DFT (LDA) run on BiFeO3 (bismuth ferrite) in #99 finished: largest on-site spin moment = 3.865 μ_B [measured: BiFeO3 (R3c): ordered moment = 3.75 μB (for Fe)]
PET-OMat-S (machine-learned potential) run on Zr4Al2CN in #164, -1.5% uniaxial deformation along [11-20] finished: volume = 16.8 Å^3/atom
PET-OMat-S (machine-learned potential) run on Ga2AlSb3 in #44 finished: frequency of the lowest Γ-point optical mode (negative values denote imaginary frequencies) = 59.48 1/cm
PET-OMat-S (machine-learned potential) run on LaIn6 in P4/nbm, -1.5% uniaxial strain along [100] finished: total energy per atom referenced to zero strain = 1.182 meV atom⁻¹, applied uniaxial stress (σ > 0 for tension) = -0.889 GPa